Simulation summary

BP (F-43m) with Te on 3.12% of the P sites (1.3×10²¹ cm⁻³), periodic array of neutral dopants, at the undoped r2SCAN lattice, no spin-orbit coupling by HSE06 on r2SCAN geometries (remark: this method missed its lab check) → computed Eg(doped) − Eg(undoped), taken between host-like band edges -0.079 eV
Si-substituted GaAlAs₂ (P-4m2, 6.25% of the As sublattice, dopant concentration 1.4×10²¹ cm⁻³), ordered alloy, periodic dopants in charge state q = 0, undoped lattice parameters from r2SCAN, w/o SOC by TASK on r2SCAN geometries (remark: the same calculation in HSE06 missed its lab check) → computed Eg(doped) − Eg(undoped), taken between host-like band edges -0.103 eV
heavily Ti-doped 4H-SiC (P6_3mc) with 2.78% substitution on the Si sublattice (1.3×10²¹ cm⁻³), neutral impurity under periodic boundary conditions, cubic-like (k) site surrounded by 4 C, site-symmetry group 3m, cell held at the undoped r2SCAN lattice, without spin-orbit coupling by LAK on r2SCAN geometries (remark: the same calculation in HSE06 missed its lab check; another form is close in energy, and other methods may prefer it; other states lie between the host-like edges) → computed Eg(doped) − Eg(undoped), taken between host-like band edges 0.011 eV
Ce_Zn-doped Zn₂SnO₄ (P₄₁₂₂) at 12.5% site fraction, 3.1×10²¹ Ce/cm³, charge-neutral periodic doping, site bonded to 4 oxygen atoms, cell fixed to the undoped r2SCAN lattice, no spin-orbit interaction by HSE06 on r2SCAN geometries (remark: this method missed its lab check) → computed Eg(doped) − Eg(undoped), taken between host-like band edges -0.088 eV
bulk CdTe (F-43m) in which 6.25% of the tellurium sites are occupied by nitrogen (impurity density 9.0×10²⁰ cm⁻³), periodically arranged neutral impurities, cell dimensions from r2SCAN+rVV10 for the undoped crystal, no spin-orbit interaction by LAK on r2SCAN geometries (remark: the same calculation in HSE06 missed its lab check) → computed Eg(doped) − Eg(undoped), taken between host-like band edges -0.384 eV
MoTe₂ (2H polytype, P63/mmc) containing 5.4×10²⁰ Se atoms per cm³ on 2.08% of its Te lattice sites, bulk layered host at its undoped r2SCAN+rVV10 lattice constants, regularly spaced neutral dopants, without spin-orbit effects by TASK on r2SCAN+rVV10 geometries (remark: the same calculation in HSE06 missed its lab check) → computed Eg(doped) − Eg(undoped), taken between host-like band edges 0.001 eV
bulk BP (F-43m) in which 1.56% of the phosphorus sites are occupied by silicon (impurity density 6.7×10²⁰ cm⁻³), periodic neutral impurities, r2SCAN lattice of the undoped host, spin-orbit coupling neglected by HSE06 on r2SCAN geometries (remark: this method missed its lab check) → computed Eg(doped) − Eg(undoped), taken between host-like band edges -0.102 eV
O-doped cubic BN (F-43m) with 1.56% of the N sites substituted (1.3×10²¹ cm⁻³), periodic neutral impurities, r2SCAN lattice of the undoped host, spin-orbit coupling neglected by r2SCAN (remark: the same calculation in HSE06 missed its lab check) → computed Eg(doped) − Eg(undoped), taken between host-like band edges -0.044 eV
bulk GaP (F-43m) in which 1.56% of the gallium sites are occupied by cadmium (impurity density 3.9×10²⁰ cm⁻³), periodic neutral impurities, r2SCAN lattice of the undoped host, spin-orbit coupling neglected by LAK on r2SCAN geometries (remark: the same calculation in HSE06 missed its lab check) → computed Eg(doped) − Eg(undoped), taken between host-like band edges -0.067 eV
ZnO in the P63mc structure containing 5.9×10²⁰ molybdenum impurities per cubic centimeter on 1.39% of the zinc lattice positions, periodic dopant array, charge state q = 0, cell fixed to the undoped r2SCAN lattice, local symmetry 3m, no SOC by TASK on r2SCAN geometries (remark: the same calculation in HSE06 missed its lab check) → computed Eg(doped) − Eg(undoped), taken between host-like band edges -0.050 eV
rutile GeO₂ (P42/mnm) doped with Sb on 6.25% of the Ge sites (2.2×10²¹ cm⁻³), periodic neutral impurities, r2SCAN lattice of the undoped host, spin-orbit coupling neglected by LAK on r2SCAN geometries (remark: the same calculation in HSE06 missed its lab check) → computed Eg(doped) − Eg(undoped), taken between host-like band edges -0.058 eV
Si₃Ge (space group P-4m2) in which As replaces 0.521% of the Si atoms (1.9×10²⁰ cm⁻³), chemically ordered alloy, neutral supercell dopants, site coordinated by 2 Si + 2 Ge, host r2SCAN lattice constants, mm2 site symmetry, SOC neglected by r2SCAN (remark: the same calculation in HSE06 missed its lab check; another form is close in energy, and other methods may prefer it) → computed Eg(doped) − Eg(undoped), taken between host-like band edges -0.008 eV
bulk GaP (F-43m) in which 1.56% of the gallium sites are occupied by carbon (impurity density 3.9×10²⁰ cm⁻³), periodic neutral impurities, r2SCAN lattice of the undoped host, spin-orbit coupling neglected by TASK on r2SCAN geometries (remark: not checked against measurements) → computed Eg(doped) − Eg(undoped), taken between host-like band edges -0.064 eV
GaAlAs₂ (space group P-4m2) in which Si replaces 1.56% of the As atoms (3.4×10²⁰ cm⁻³), ordered alloy, periodic dopants in charge state q = 0, undoped lattice parameters from r2SCAN, w/o SOC by r2SCAN (remark: the same calculation in HSE06 missed its lab check) → computed Eg(doped) − Eg(undoped), taken between host-like band edges -0.056 eV
bulk BP (F-43m) in which 1.56% of the phosphorus sites are occupied by selenium (impurity density 6.7×10²⁰ cm⁻³), periodic neutral impurities, r2SCAN lattice of the undoped host, spin-orbit coupling neglected by TASK on r2SCAN geometries (remark: the same calculation in HSE06 missed its lab check) → computed Eg(doped) − Eg(undoped), taken between host-like band edges -0.017 eV
SrTiO₃ in the cubic Pm-3m structure with 3.7% of the Ti atoms replaced by Ta (6.2×10²⁰ cm⁻³), periodic neutral impurities, r2SCAN lattice of the undoped host, spin-orbit coupling neglected by TASK on r2SCAN geometries (remark: the same calculation in HSE06 missed its lab check; forms that distort the whole host were lower) → computed Eg(doped) − Eg(undoped), taken between host-like band edges 0.086 eV
wurtzite-phase CdSe (P6_3mc) with an I concentration of 4.9×10²⁰ cm⁻³ (2.78% of the Se sites), periodically arranged neutral impurities, cell dimensions from r2SCAN+rVV10 for the undoped crystal, no spin-orbit interaction by HSE06 on r2SCAN geometries (remark: this method missed its lab check) → computed Eg(doped) − Eg(undoped), taken between host-like band edges -0.034 eV
bulk ZnTe (F-43m) in which 3.12% of the tellurium sites are occupied by bromine (impurity density 5.6×10²⁰ cm⁻³), periodically arranged neutral impurities, cell dimensions from r2SCAN+rVV10 for the undoped crystal, no spin-orbit interaction by LAK on r2SCAN geometries (remark: the same calculation in HSE06 missed its lab check) → computed Eg(doped) − Eg(undoped), taken between host-like band edges -0.178 eV
2H-MoSe2 (P63/mmc) with V on 4.17% of the Mo sites (6.7×10²⁰ cm⁻³), bulk layered crystal, periodic array of neutral dopants, at the undoped r2SCAN+rVV10 lattice, no spin-orbit coupling by TASK on r2SCAN+rVV10 geometries (remark: the same calculation in HSE06 missed its lab check) → computed Eg(doped) − Eg(undoped), taken between host-like band edges -0.052 eV
Be-doped Si (Fd-3m, 3.12 at.% substitutional Be, 1.5×10²¹ cm⁻³), periodic neutral impurities, r2SCAN lattice of the undoped host, spin-orbit coupling neglected by r2SCAN (remark: the same calculation in HSE06 missed its lab check) → computed Eg(doped) − Eg(undoped), taken between host-like band edges -0.142 eV
R3m-structured InGaZnO₄ with 7.7×10²⁰ B atoms per cubic centimeter in place of 6.25% of its In atoms, Ga and Zn in separate layers, periodic neutral dopants, undoped r2SCAN lattice, site symmetry 3m, no SOC by LAK on r2SCAN geometries (remark: the same calculation in HSE06 missed its lab check; another form is close in energy, and other methods may prefer it) → computed Eg(doped) − Eg(undoped), taken between host-like band edges -0.035 eV
Zn-doped Si (Fd-3m, 3.12 at.% substitutional Zn, 1.5×10²¹ cm⁻³), periodic neutral impurities, r2SCAN lattice of the undoped host, spin-orbit coupling neglected by LAK on r2SCAN geometries (remark: the same calculation in HSE06 missed its lab check) → computed Eg(doped) − Eg(undoped), taken between host-like band edges -0.311 eV
Zn₂SnO₄ (P₄₁₂₂) with In at 3.12% of the Zn positions and a dopant density of 7.7×10^20 cm^-3, charge-neutral periodic doping, site bonded to 6 oxygen atoms, cell fixed to the undoped r2SCAN lattice, dopant site symmetry 2, no spin-orbit interaction by TASK on r2SCAN geometries (remark: the same calculation in HSE06 missed its lab check; another form is close in energy, and other methods may prefer it) → computed Eg(doped) − Eg(undoped), taken between host-like band edges -0.070 eV
wurtzite CdS (P6₃mc) containing 1.2×10²¹ cm⁻³ of Br on the S site (6.25% substitution), periodically arranged neutral impurities, cell dimensions from r2SCAN+rVV10 for the undoped crystal, no spin-orbit interaction by TASK on r2SCAN geometries (remark: the same calculation in HSE06 missed its lab check) → computed Eg(doped) − Eg(undoped), taken between host-like band edges -0.140 eV